Simulation summary

With LAK on r2SCAN geometries, we obtain for an O atom (neighbours Ga at 1.85 Å (which has 4 O), Ga at 1.90 Å (4 O), Zn at 1.92 Å (4 O); 2.28 Å from the defect) at an O vacancy (charge 0; the missing O was bonded to 1 In, 1 Ga and 2 Zn; nearest metals In at 1.5 Å, Zn at 1.8 Å, Ga at 2.0 Å, Zn at 2.5 Å and Ga at 3.6 Å) in amorphous In-Ga-Zn oxide (In:Ga:Zn = 1:3:2) (remark: such values missed their lab check; a learned potential made the glass) a quadrupole coupling C_Q of ¹⁷O of 4.88 MHz and a field-gradient asymmetry η of 0.58. With B3LYP-D4/C-PCM with no outer waters, we obtain for [Co(SO4)(OH)(H2O)4]⁰(aq) (octahedral, singlet, ligand bound by 1 sulfuryl O; ligand, in any protonation state: sulfate) a O-H bond length of the most positive H of 0.974 Å, a zero-point energy of 355.8 kJ/mol and a coordination number of Co of 6.